First-principles data

Within ωB97M-V//ωB97X-D3(BJ), the gas-phase dissociation InMe3(CO)⁺ → InMe2(CO) + CH3⁺ (remark: not checked against measurements) is found to have an E_diss at 0 K of 4.62 eV.
Within ωB97M-V//ωB97X-D3(BJ), the gas-phase dissociation Ir(MeCp)(C2H4)2⁺ → Ir(C2H4)2⁺ + MeCp (remark: not checked against measurements; a ground state's spin is unsure) is found to have an E_diss at 0 K of 4.47 eV.
the gas-phase dissociation Me2CO⁺ → CH3C(O)CH2 + H⁺ (parent molecule: acetone) was studied in ωB97M-V//ωB97X-D3(BJ) (remark: not checked against measurements), where its E_diss at 0 K equals 8.00 eV.
Within ωB97M-V//ωB97X-D3(BJ), F⁻ formation from gas-phase GaFCl2⁻ by neutral loss of GaCl2 (remark: not checked against measurements) is found to have an E_diss at 0 K of 3.70 eV.
Within ωB97M-V//ωB97X-D3(BJ), the gas-phase dissociation InMe(OEt)⁺ → InMe⁺ + OEt (remark: not checked against measurements; a structure keeps a stray imaginary mode) is found to have an E_diss at 0 K of 2.79 eV.
the reaction CF2ClBr⁺(g) → CF2Cl(g) + Br⁺(g) was studied in ωB97M-V//ωB97X-D3(BJ) (remark: not checked against measurements), where its E_diss at 0 K equals 3.48 eV.
gas-phase cleavage of the parent ion GaH2I⁺ into the fragment ion GaHI⁺ and atomic H was studied in ωB97M-V//ωB97X-D3(BJ) (remark: not checked against measurements), where its E_diss at 0 K equals 1.21 eV.
Within ωB97M-V//ωB97X-D3(BJ), removal of a neutral CO fragment from RuBr2(CO)⁺ in vacuum to leave RuBr2⁺ (remark: not checked against measurements; a ground state's spin is unsure) is found to have an E_diss at 0 K of 1.56 eV.
the loss of Cl⁻ from the loosely bound CH2ClI⁻ complex to give CH2I in the gas phase was studied in ωB97M-V//ωB97X-D3(BJ) (remark: not checked against measurements), where its E_diss at 0 K equals 0.98 eV.
the gas-phase dissociation Ge(OH)(acac)⁺ → Ge(OH)⁺ + acac (acac: acetylacetonato) was studied in ωB97M-V//ωB97X-D3(BJ) (remark: not checked against measurements), where its E_diss at 0 K equals 2.78 eV.
Within ωB97M-V//ωB97X-D3(BJ), the gas-phase dissociation TiF4(NHMe2)⁺ (in loosely held pieces) → TiF3(NHMe2)⁺ + F (remark: not checked against measurements) is found to have an E_diss at 0 K of 3.41 eV.
Within ωB97M-V//ωB97X-D3(BJ), the gas-phase dissociation WO(NMe2)⁻ → W(NMe2) + O⁻ (remark: not checked against measurements; a ground state's spin is unsure) is found to have an E_diss at 0 K of 6.91 eV.
Within ωB97M-V//ωB97X-D3(BJ), the gas-phase dissociation HfI(NMe2)3⁺ → HfI(NMe2)2⁺ + NMe2 (remark: not checked against measurements) is found to have an E_diss at 0 K of 2.71 eV.
Within ωB97M-V//ωB97X-D3(BJ), the gas-phase dissociation Sn(iPr)⁺ → Sn + iPr⁺ (remark: not checked against measurements; an atom's spin-orbit lowering may be too small) is found to have an E_diss at 0 K of 2.54 eV.
Within ωB97M-V//ωB97X-D3(BJ), the gas-phase dissociation CFBr3⁺ (rearranged) → CFBr2 + Br⁺ (remark: not checked against measurements) is found to have an E_diss at 0 K of 3.90 eV.
the gas-phase dissociation WCl2(NH2)⁻ → WCl2 + NH2⁻ was studied in ωB97M-V//ωB97X-D3(BJ) (remark: not checked against measurements; a ground state's spin is unsure), where its E_diss at 0 K equals 4.64 eV.
H⁻ formation from gas-phase GeHI2⁻ by neutral loss of GeI2 was studied in ωB97M-V//ωB97X-D3(BJ) (remark: not checked against measurements), where its E_diss at 0 K equals 3.98 eV.
Within ωB97M-V//ωB97X-D3(BJ), the gas-phase dissociation HfCl3(acac)⁺ → HfCl2(acac) + Cl⁺ (acac: acetylacetonato) (remark: not checked against measurements) is found to have an E_diss at 0 K of 8.22 eV.
Within ωB97M-V//ωB97X-D3(BJ), the unimolecular decomposition RhOCl⁻ → O + RhCl⁻ in vacuum (remark: not checked against measurements; unsure, as CCSD(T) disagrees; spin-contaminated) is found to have an E_diss at 0 K of 5.05 eV.
Within ωB97M-V//ωB97X-D3(BJ), the gas-phase dissociation TaHF2⁺ → TaF2⁺ + H (remark: not checked against measurements) is found to have an E_diss at 0 K of 3.12 eV.
Within ωB97M-V//ωB97X-D3(BJ), H⁻ formation from gas-phase GaH3⁻ by neutral loss of GaH2 (remark: not checked against measurements) is found to have an E_diss at 0 K of 2.89 eV.
Within ωB97M-V//ωB97X-D3(BJ), the gas-phase dissociation BHEt2⁺ → BEt2⁺ + H (remark: not checked against measurements) is found to have an E_diss at 0 K of 0.63 eV.
Within ωB97M-V//ωB97X-D3(BJ), gas-phase cleavage of the parent ion WH2F3⁺ into the fragment ion WHF3⁺ and atomic H (remark: not checked against measurements) is found to have an E_diss at 0 K of 2.10 eV.
the reaction SnBrI3⁺(g) → SnI3(g) + Br⁺(g) was studied in ωB97M-V//ωB97X-D3(BJ) (remark: not checked against measurements), where its E_diss at 0 K equals 5.20 eV.